Task: estimate the RPBE result for neutral Ge_Sn in Sn2GeSiO8 in C2 (relative to the pure elements, supercell of 24 atoms) (remark: doubtful: it includes the strain energy of another functional's geometry).
Answer: defect formation energy -1.02 eV

Task: estimate the GGA-PBEsol result for a neutral Ga interstitial in Sc6GaAlC2 in P4/mmm (30-atom cell, from the pure elements).
Answer: defect formation energy 1.42 eV

Task: estimate the DFT-LDA result for a neutral B interstitial in Hf4CNS2 in P-3m1 (32-atom cell, from the pure elements) (remark: doubtful: it includes the strain energy of another functional's geometry).
Answer: defect formation energy 1.23 eV

Task: estimate the r2SCAN meta-GGA result for neutral V_S (next to 1 Ge and 2 Sn) in SnGeSSe in Pm (relative to the pure elements, supercell of 32 atoms) (remark: doubtful: it includes the strain energy of another functional's geometry).
Answer: defect formation energy 2.39 eV

Q: What does LAK give for a neutral Mg vacancy in MgHf in R-3m (32-atom cell, Hf-rich) (remark: doubtful: it includes the strain energy of another functional's geometry)?
A: The defect formation energy is 2.15 eV.

Task: estimate the PET-OMAD-S (machine-learned potential) result for neutral V_B (site 2 of 2) in YSc3B8 in P6/mmm (relative to the pure elements, supercell of 24 atoms).
Answer: defect formation energy 2.83 eV

Q: What does DFT-LDA give for neutral Cu_i in AlAs in I-4m2 ((001) biaxial strain ε = +1.5%, 32-atom cell, As-rich limit) (remark: doubtful: it includes the strain energy of another functional's geometry)?
A: The defect formation energy is 1.84 eV.

Q: What does vdW-DF-cx give for neutral P_i in In4N3P in P-43m (relative to the pure elements, supercell of 32 atoms) (remark: doubtful: it includes the strain energy of another functional's geometry)?
A: The defect formation energy is 1.58 eV.

Task: estimate the PBE+D3 result for neutral Cd_Mg (site 2 of 3) in Mg5CdO6 in C2/m (relative to the pure elements, supercell of 36 atoms) (remark: doubtful: it includes the strain energy of another functional's geometry).
Answer: defect formation energy 3.76 eV

Q: What does revTPSS give for neutral V_Ga (site 3 of 3) in AlGa3O6 in Cm (relative to the pure elements, supercell of 30 atoms) (remark: doubtful: it includes the strain energy of another functional's geometry)?
A: The defect formation energy is 9.13 eV.

Task: estimate the GGA-PBEsol result for neutral V_Nb in TiNbSi4 in Amm2 (relative to the pure elements, supercell of 30 atoms).
Answer: defect formation energy 1.85 eV

Q: What does SCAN give for a neutral Li interstitial in alpha-quartz SiO2 in P3121 (27-atom cell, O-rich) (remark: doubtful: it includes the strain energy of another functional's geometry)?
A: The defect formation energy is 1.60 eV.